Simulation summary

Q: What does DFT-HSE06 give for cubic perovskite lead(II) zirconate?
A: The calculated E_g^dir is 3.483 eV.